Computed values

Calculations on interstitial O near the interface of amorphous La2O3 on amorphous SiO2 (3.2 Å into the amorphous La2O3 from interface 1, bonded to 4 La + 1 O at charge +2, bonded to 4 La at charge -2) with DFT-HSE06 (remark: one site in one model; includes a wider rearrangement of the stack; the defect moves or rebonds away from this site; not converged with the cell's size; this method missed its lab check) yield an effective correlation energy U_eff at charge state +1 of -1.03 eV.